Relaxed structures from a DFT study of P on Sb's site at the Sb core of the 90° Shockley partial in GaSb (F-43m)

They can include metastable forms and reference structures, such as a clean host or a free molecule. Learned potentials proposed many of the starting structures, and made any amorphous part.

The defect in the dipole's cell (Ga288PSb287), relaxed in r2SCAN:
576
Lattice="21.2393 -21.3152 0.0118 23.7565 21.3152 -0.032 0 0 17.3492" pbc="T T T"
Sb 22.121 -18.209 0.012
Ga 24.597 -17.309 0.01
Sb 24.491 -14.652 0.008
Sb 16.973 -14.64 0.011
Ga 19.484 -13.75 0.013
Ga 26.958 -13.718 0.001
Sb 11.867 -11.096 0.016
Sb 19.442 -11.088 0.01
Sb 26.925 -11.076 0
Ga 21.953 -10.205 0.006
Sb 29.428 -7.56 -0.004
Sb 21.984 -7.544 0.006
Ga 24.491 -6.652 0.002
Ga 31.921 -6.703 0.017
Ga 9.299 -6.62 0.017
Ga 16.98 -6.647 -0.001
Sb 31.967 -4.051 0.016
Sb 9.211 -3.956 0.018
Sb 24.609 -3.989 0.001
Ga 4.148 -3.102 0.017
Ga 19.654 -3.107 0
Ga 27.117 -3.084 -0.01
Sb 20.01 -0.46 0.001
Ga 1.229 0.447 0.034
Sb 22.852 3.108 -0.004
Sb 38.351 3.058 0.006
Sb 15.517 3.232 -0.002
Ga 25.374 4.019 -0.005
Ga 40.847 4.014 -0.009
Ga 17.994 4.054 0
Sb 33.092 6.606 0.021
Sb 18.069 6.686 0.003
Sb 25.496 6.674 -0.002
Ga 35.623 7.523 -0.007
Ga 20.553 7.561 -0.006
Ga 28.019 7.55 0.002
Sb 20.582 10.207 -0.002
Sb 28.057 10.212 -0.001
Ga 15.633 11.041 0.014
Ga 30.573 11.098 0.011
Sb 23.029 13.758 -0.014
Sb 30.551 13.767 -0.005
Ga 18.062 14.567 -0.018
Ga 25.519 14.654 -0.014
Sb 25.411 17.311 -0.02
Ga 20.412 18.163 -0.026
Sb 3.772 -0.448 0.099
Ga 8.6 0.429 0.077
Ga 33.069 3.913 0.068
Sb 15.591 13.677 0.064
Ga 34.468 -3.265 0.19
Ga 14.948 0.673 0.34
Sb 34.987 -0.685 0.697
Ga 12.659 0.661 1.338
Sb 37.627 -0.662 1.919
Sb 13.226 -3.861 2.002
Sb 11.879 3.153 2.022
Sb 30.641 -11.097 2.143
Ga 13.17 -6.549 2.094
Ga 15.856 -3.046 2.142
Sb 31.1 -0.493 2.121
Ga 26.275 0.469 2.093
Ga 42.512 0.46 2.139
Ga 7.034 4.055 2.12
Ga 14.289 4.146 2.132
Ga 9.422 7.59 2.095
Sb 21.658 17.279 2.15
Ga 24.124 18.19 2.147
Sb 18.388 -18.201 2.178
Ga 20.878 -17.297 2.182
Sb 20.753 -14.643 2.176
Sb 28.194 -14.621 2.152
Ga 15.655 -13.796 2.18
Ga 23.246 -13.756 2.173
Sb 15.642 -11.107 2.171
Sb 23.202 -11.1 2.17
Ga 33.146 -10.29 2.158
Ga 10.615 -10.163 2.193
Ga 18.17 -10.209 2.18
Ga 25.693 -10.201 2.171
Sb 33.121 -7.663 2.164
Sb 10.631 -7.465 2.18
Sb 18.209 -7.535 2.186
Sb 25.715 -7.547 2.169
Ga 20.738 -6.658 2.177
Ga 28.208 -6.664 2.161
Sb 5.456 -3.968 2.195
Sb 20.863 -3.994 2.183
Sb 28.298 -4.004 2.162
Ga 38.01 -3.277 2.167
Ga 30.796 -3.152 2.187
Ga 23.39 -3.09 2.167
Ga 7.963 -3.02 2.231
Sb 16.412 -0.432 2.243
Sb 23.726 -0.439 2.151
Ga 18.903 0.446 2.202
Ga 5.084 0.458 2.25
Sb 4.597 3.101 2.169
Sb 19.147 3.101 2.172
Sb 26.632 3.115 2.152
Ga 36.934 3.857 2.167
Ga 21.642 4.002 2.169
Ga 29.204 3.971 2.16
Sb 29.292 6.645 2.162
Sb 36.881 6.568 2.156
Sb 21.762 6.657 2.166
Sb 14.356 6.755 2.167
Ga 31.837 7.506 2.206
Ga 16.851 7.557 2.174
Ga 24.258 7.568 2.166
Sb 16.866 10.189 2.188
Sb 24.301 10.225 2.164
Sb 31.861 10.201 2.179
Ga 19.341 11.084 2.17
Ga 26.805 11.117 2.165
Sb 19.296 13.729 2.169
Sb 26.787 13.779 2.161
Ga 21.769 14.627 2.16
Ga 29.294 14.683 2.167
Sb 23.776 20.848 2.158
Ga 35.597 -6.821 2.276
Sb 34.284 3.011 2.292
Sb 35.566 -4.189 2.376
Sb 7.675 -0.357 2.415
Ga 33.547 0.444 2.61
Sb 12.668 -0.381 3.87
Ga 12.078 -2.975 4.226
Sb 41.233 -0.479 4.248
Ga 38.658 0.444 4.202
Ga 29.87 0.453 4.243
Ga 10.675 4.107 4.221
Sb 10.66 6.736 4.249
Sb 22.13 -18.205 4.349
Sb 16.97 -14.654 4.342
Sb 24.484 -14.655 4.342
Ga 19.482 -13.763 4.343
Ga 26.962 -13.766 4.335
Sb 19.445 -11.101 4.341
Sb 26.912 -11.12 4.333
Ga 29.395 -10.25 4.316
Ga 14.384 -10.16 4.332
Ga 21.955 -10.215 4.339
Sb 21.988 -7.555 4.339
Sb 29.382 -7.617 4.327
Sb 14.406 -7.466 4.303
Ga 31.884 -6.85 4.331
Ga 24.491 -6.653 4.336
Sb 31.881 -4.232 4.329
Sb 24.607 -3.995 4.332
Ga 19.619 -3.085 4.349
Ga 27.11 -3.094 4.33
Sb 27.377 -0.436 4.309
Ga 1.248 0.456 4.328
Sb 15.436 3.098 4.276
Sb 22.866 3.109 4.334
Sb 38.32 3.09 4.319
Sb 8.208 3.228 4.324
Ga 17.922 3.982 4.334
Ga 25.39 4.015 4.325
Ga 40.843 4 4.306
Sb 18.038 6.636 4.341
Sb 25.512 6.678 4.327
Ga 20.526 7.529 4.336
Ga 35.624 7.507 4.337
Ga 13.134 7.598 4.335
Ga 28.035 7.565 4.326
Sb 13.137 10.221 4.344
Sb 20.569 10.18 4.336
Sb 28.082 10.236 4.328
Ga 30.604 11.145 4.339
Sb 23.016 13.742 4.333
Sb 30.616 13.833 4.329
Ga 25.504 14.639 4.329
Sb 25.387 17.294 4.319
Ga 20.419 18.18 4.323
Ga 24.606 -17.305 4.35
Sb 11.868 -11.107 4.36
Ga 16.954 -6.609 4.353
Ga 9.384 -6.499 4.358
Sb 39.222 -4.079 4.364
Sb 17.044 -3.936 4.363
Sb 9.411 -3.789 4.359
Ga 4.115 -3.117 4.351
Sb 3.757 -0.458 4.351
Sb 19.989 -0.438 4.423
Ga 15.153 0.427 4.391
Ga 22.537 0.458 4.359
Sb 30.429 3.068 4.36
Sb 33.086 6.595 4.408
Ga 15.644 11.027 4.375
Ga 23.051 11.089 4.361
Sb 15.611 13.654 4.409
Ga 18.063 14.589 4.35
Ga 34.292 -3.29 4.541
Ga 33.053 3.899 4.468
Ga 8.79 0.66 4.69
Sb 33.801 -0.696 5.065
Ga 11.072 0.649 5.694
Sb 31.15 -0.668 6.261
Sb 37.666 -0.508 6.434
Ga 42.494 0.452 6.42
Sb 11.821 3.139 6.37
Ga 9.43 7.574 6.438
Sb 18.361 -18.208 6.512
Ga 20.859 -17.31 6.516
Sb 20.741 -14.652 6.516
Sb 28.19 -14.614 6.52
Ga 23.238 -13.768 6.514
Ga 15.704 -13.744 6.51
Sb 15.671 -11.073 6.494
Sb 23.191 -11.111 6.511
Sb 30.636 -11.103 6.483
Ga 33.124 -10.253 6.519
Ga 10.601 -10.17 6.531
Ga 18.194 -10.197 6.508
Ga 25.682 -10.219 6.5
Sb 25.698 -7.568 6.505
Sb 33.112 -7.627 6.529
Sb 10.626 -7.474 6.524
Sb 18.229 -7.534 6.503
Ga 20.754 -6.656 6.506
Ga 28.191 -6.707 6.499
Ga 13.164 -6.555 6.494
Sb 28.252 -4.062 6.503
Sb 5.426 -4.005 6.51
Sb 20.878 -3.997 6.502
Sb 13.214 -3.863 6.483
Ga 30.743 -3.27 6.478
Ga 37.965 -3.174 6.51
Ga 7.921 -3.051 6.506
Ga 23.404 -3.093 6.504
Sb 23.751 -0.443 6.518
Ga 26.254 0.502 6.502
Sb 4.596 3.112 6.51
Sb 19.125 3.093 6.507
Sb 26.603 3.152 6.519
Ga 14.307 4.003 6.462
Ga 21.634 3.994 6.498
Ga 29.161 4.013 6.499
Ga 37.041 3.987 6.526
Ga 7.043 4.065 6.52
Sb 14.335 6.653 6.483
Sb 21.759 6.653 6.506
Sb 29.274 6.674 6.507
Sb 36.949 6.655 6.502
Ga 16.822 7.524 6.511
Ga 31.811 7.547 6.544
Ga 24.263 7.554 6.497
Sb 16.876 10.165 6.545
Sb 31.829 10.227 6.531
Ga 19.37 11.054 6.525
Ga 26.8 11.09 6.499
Sb 19.306 13.697 6.506
Sb 26.771 13.753 6.497
Ga 21.78 14.601 6.52
Ga 29.273 14.651 6.491
Sb 21.666 17.271 6.5
Ga 24.127 18.2 6.488
Sb 23.8 20.863 6.463
Ga 35.6 -6.806 6.58
Sb 35.568 -4.175 6.648
Ga 15.809 -3.006 6.555
Sb 7.335 -0.436 6.611
Ga 4.855 0.45 6.558
Ga 18.675 0.452 6.581
Sb 34.52 3.061 6.636
Sb 24.299 10.207 6.554
Sb 16.072 -0.346 6.738
Ga 35.239 0.488 6.944
Sb 11.069 -0.414 8.203
Ga 30.136 0.454 8.544
Sb 14.442 -7.516 8.639
Ga 11.707 -3.007 8.553
Sb 41.387 -0.474 8.626
Sb 27.549 -0.447 8.596
Ga 38.905 0.432 8.553
Sb 30.47 3.096 8.637
Ga 10.686 4.084 8.557
Sb 10.649 6.712 8.606
Ga 13.133 7.553 8.647
Sb 22.12 -18.209 8.686
Ga 24.596 -17.31 8.685
Sb 24.49 -14.653 8.682
Sb 16.974 -14.639 8.684
Ga 19.485 -13.75 8.687
Ga 26.957 -13.719 8.676
Sb 11.874 -11.097 8.696
Sb 19.444 -11.087 8.683
Sb 26.923 -11.077 8.673
Ga 14.4 -10.194 8.668
Ga 21.955 -10.205 8.68
Ga 29.415 -10.209 8.652
Sb 29.427 -7.562 8.668
Sb 21.985 -7.544 8.681
Ga 24.492 -6.653 8.677
Ga 31.92 -6.703 8.69
Ga 9.295 -6.624 8.694
Ga 16.982 -6.645 8.675
Sb 31.966 -4.052 8.689
Sb 39.209 -4.106 8.655
Sb 9.206 -3.96 8.694
Sb 17.105 -3.983 8.669
Sb 24.61 -3.991 8.677
Ga 4.144 -3.108 8.693
Ga 19.655 -3.103 8.676
Ga 27.12 -3.09 8.668
Sb 20.011 -0.454 8.677
Ga 1.228 0.446 8.709
Ga 22.522 0.467 8.661
Sb 8.269 3.103 8.659
Sb 22.853 3.116 8.673
Sb 38.351 3.06 8.679
Sb 15.52 3.233 8.674
Ga 33.072 3.911 8.744
Ga 40.848 4.016 8.664
Ga 17.998 4.056 8.677
Ga 25.363 4.056 8.693
Sb 33.093 6.604 8.699
Sb 18.069 6.687 8.681
Sb 25.479 6.726 8.702
Ga 35.625 7.522 8.669
Ga 20.551 7.566 8.678
Ga 28.012 7.554 8.675
Sb 13.131 10.181 8.656
Sb 20.629 10.207 8.709
Sb 27.999 10.211 8.705
Ga 15.617 11.043 8.699
Ga 30.533 11.097 8.709
Sb 15.586 13.679 8.742
Sb 23.044 13.707 8.698
Sb 30.543 13.763 8.672
Ga 18.058 14.569 8.663
Ga 25.51 14.653 8.669
Sb 25.406 17.309 8.656
Ga 20.406 18.174 8.658
Sb 3.769 -0.452 8.773
Ga 8.597 0.423 8.754
Ga 23.16 11.031 8.843
Ga 34.467 -3.263 8.863
Ga 14.949 0.675 9.015
Sb 34.986 -0.684 9.369
Ga 12.66 0.659 10.012
Sb 37.624 -0.659 10.593
Sb 13.228 -3.859 10.676
Sb 11.879 3.151 10.696
Sb 28.191 -14.624 10.827
Ga 23.247 -13.756 10.847
Sb 15.648 -11.107 10.846
Sb 23.203 -11.1 10.845
Sb 30.63 -11.099 10.818
Ga 33.132 -10.289 10.833
Ga 25.693 -10.202 10.845
Sb 33.115 -7.663 10.839
Sb 25.716 -7.55 10.844
Ga 28.21 -6.67 10.835
Ga 13.171 -6.548 10.769
Sb 28.302 -4.012 10.837
Ga 38.005 -3.274 10.842
Ga 23.391 -3.089 10.842
Ga 15.86 -3.04 10.816
Sb 31.103 -0.496 10.796
Sb 23.727 -0.438 10.825
Ga 26.276 0.472 10.767
Ga 42.512 0.468 10.814
Sb 4.595 3.098 10.843
Sb 19.168 3.124 10.847
Sb 26.633 3.121 10.827
Ga 36.935 3.858 10.842
Ga 21.668 4.043 10.844
Ga 29.205 3.976 10.835
Ga 7.031 4.052 10.795
Ga 14.289 4.145 10.806
Sb 29.287 6.649 10.837
Sb 36.884 6.568 10.831
Sb 21.802 6.712 10.842
Sb 14.353 6.755 10.842
Ga 9.418 7.588 10.77
Ga 16.847 7.559 10.848
Ga 24.264 7.784 10.84
P 24.3 10.221 10.839
Ga 26.596 11.045 10.839
Ga 19.335 11.079 10.845
Sb 19.298 13.727 10.843
Sb 26.746 13.728 10.836
Ga 21.773 14.63 10.834
Ga 29.264 14.646 10.842
Sb 21.655 17.281 10.824
Ga 24.12 18.192 10.822
Sb 23.773 20.85 10.833
Sb 18.388 -18.195 10.853
Ga 20.879 -17.295 10.856
Sb 20.753 -14.642 10.851
Ga 15.657 -13.796 10.854
Ga 10.612 -10.163 10.868
Ga 18.175 -10.208 10.855
Sb 10.63 -7.466 10.855
Sb 18.211 -7.534 10.861
Ga 20.74 -6.656 10.852
Sb 5.437 -3.994 10.87
Sb 20.865 -3.992 10.858
Ga 30.797 -3.155 10.861
Ga 7.948 -3.037 10.905
Sb 16.419 -0.423 10.917
Ga 5.079 0.453 10.924
Ga 18.912 0.463 10.876
Ga 31.833 7.504 10.88
Sb 16.859 10.19 10.863
Sb 31.854 10.199 10.853
Ga 35.589 -6.818 10.951
Sb 34.287 3.009 10.966
Sb 35.561 -4.187 11.051
Sb 7.666 -0.369 11.089
Ga 33.549 0.444 11.286
Sb 12.67 -0.382 12.544
Ga 23.15 11.016 12.832
Ga 12.076 -2.977 12.899
Sb 41.229 -0.471 12.92
Ga 38.655 0.448 12.877
Ga 29.871 0.452 12.916
Sb 15.439 3.099 12.949
Ga 10.673 4.104 12.894
Sb 10.657 6.734 12.923
Sb 22.129 -18.205 13.024
Ga 24.605 -17.306 13.025
Sb 16.971 -14.653 13.017
Sb 24.483 -14.656 13.017
Ga 19.483 -13.762 13.018
Ga 26.961 -13.767 13.01
Sb 11.874 -11.108 13.028
Sb 19.447 -11.1 13.016
Sb 26.909 -11.121 13.009
Ga 29.392 -10.252 12.994
Ga 14.388 -10.16 13.003
Ga 21.957 -10.215 13.014
Sb 21.989 -7.555 13.013
Sb 29.381 -7.619 13.004
Sb 14.408 -7.465 12.977
Ga 31.882 -6.85 13.008
Ga 24.492 -6.655 13.01
Ga 16.956 -6.607 13.027
Ga 9.379 -6.503 13.03
Sb 31.881 -4.233 13.005
Sb 39.219 -4.077 13.035
Sb 24.609 -3.997 13.005
Sb 17.046 -3.933 13.037
Sb 9.407 -3.793 13.032
Ga 4.111 -3.122 13.025
Ga 19.62 -3.081 13.022
Ga 27.112 -3.1 13.001
Sb 3.755 -0.462 13.026
Sb 27.381 -0.444 12.976
Ga 1.247 0.456 13.003
Ga 22.539 0.464 13.031
Sb 22.868 3.117 13.006
Sb 30.432 3.068 13.031
Sb 38.319 3.093 12.995
Sb 8.206 3.223 12.996
Ga 17.925 3.984 13.007
Ga 40.844 4.002 12.982
Ga 25.379 4.052 12.976
Sb 18.039 6.637 13.013
Sb 25.495 6.73 12.972
Ga 20.524 7.535 13.001
Ga 35.626 7.506 13.01
Ga 13.129 7.598 13.009
Ga 28.029 7.569 13.003
Sb 13.125 10.22 13.015
Sb 20.618 10.181 12.974
Sb 28.024 10.236 12.97
Ga 15.627 11.029 13.041
Ga 30.565 11.143 12.991
Sb 23.03 13.692 12.971
Sb 30.608 13.829 13.001
Ga 18.058 14.591 13.018
Ga 25.495 14.639 12.996
Sb 25.384 17.293 12.992
Ga 20.413 18.192 12.989
Sb 19.99 -0.433 13.096
Ga 15.155 0.428 13.065
Ga 33.055 3.898 13.142
Sb 33.088 6.594 13.08
Sb 15.607 13.656 13.081
Ga 34.291 -3.29 13.217
Ga 8.788 0.654 13.361
Sb 33.802 -0.696 13.741
Ga 11.072 0.648 14.366
Sb 31.15 -0.668 14.936
Sb 11.82 3.138 15.043
Sb 37.666 -0.508 15.109
Ga 42.493 0.452 15.094
Ga 14.306 4.002 15.134
Ga 9.43 7.574 15.113
Sb 24.3 10.207 15.118
Ga 21.78 14.601 15.147
Sb 21.666 17.271 15.15
Sb 23.8 20.863 15.138
Sb 18.361 -18.208 15.188
Ga 20.859 -17.31 15.191
Sb 20.741 -14.652 15.192
Sb 28.19 -14.614 15.194
Ga 23.237 -13.768 15.189
Ga 15.704 -13.744 15.185
Sb 15.671 -11.073 15.168
Sb 23.191 -11.111 15.187
Sb 30.636 -11.104 15.161
Ga 33.124 -10.254 15.195
Ga 10.602 -10.169 15.19
Ga 18.194 -10.197 15.182
Ga 25.682 -10.219 15.177
Sb 25.697 -7.568 15.181
Sb 33.112 -7.627 15.205
Sb 10.627 -7.473 15.195
Sb 18.229 -7.534 15.177
Ga 20.753 -6.656 15.179
Ga 28.191 -6.707 15.176
Ga 13.164 -6.555 15.166
Sb 28.252 -4.062 15.178
Sb 5.427 -4.005 15.184
Sb 20.878 -3.997 15.175
Sb 13.214 -3.863 15.155
Ga 30.743 -3.27 15.154
Ga 37.965 -3.174 15.184
Ga 7.921 -3.051 15.181
Ga 23.404 -3.093 15.175
Ga 15.809 -3.006 15.229
Sb 23.751 -0.443 15.187
Ga 4.855 0.45 15.231
Ga 26.254 0.502 15.159
Sb 4.596 3.113 15.184
Sb 19.125 3.093 15.181
Sb 26.604 3.152 15.161
Ga 21.634 3.994 15.172
Ga 29.162 4.013 15.168
Ga 37.041 3.987 15.202
Ga 7.044 4.065 15.193
Sb 14.335 6.652 15.155
Sb 21.759 6.653 15.171
Sb 29.275 6.674 15.178
Sb 36.949 6.655 15.177
Ga 16.822 7.523 15.181
Ga 31.811 7.548 15.214
Ga 24.263 7.553 15.17
Sb 16.876 10.164 15.193
Sb 31.83 10.228 15.174
Ga 19.37 11.054 15.153
Ga 26.801 11.09 15.17
Sb 19.306 13.697 15.168
Sb 26.771 13.753 15.163
Ga 29.274 14.651 15.165
Ga 24.128 18.2 15.161
Ga 35.6 -6.806 15.254
Sb 35.568 -4.175 15.324
Sb 7.335 -0.436 15.288
Ga 18.675 0.452 15.256
Sb 34.519 3.061 15.311
Sb 16.072 -0.346 15.413
Ga 35.239 0.488 15.621
Sb 11.071 -0.412 16.876
Ga 11.71 -3.005 17.226
Ga 38.907 0.428 17.228
Ga 30.133 0.456 17.217
Ga 10.689 4.086 17.231
Ga 14.395 -10.195 17.34
Ga 29.418 -10.207 17.33
Sb 14.44 -7.517 17.313
Sb 39.212 -4.109 17.326
Sb 17.103 -3.986 17.343
Sb 41.39 -0.482 17.297
Sb 27.544 -0.44 17.264
Ga 22.521 0.461 17.332
Sb 8.271 3.108 17.332
Sb 30.467 3.097 17.308
Sb 10.652 6.714 17.28
Ga 13.138 7.553 17.32
Sb 13.143 10.181 17.326
Ga 23.065 11.106 17.314
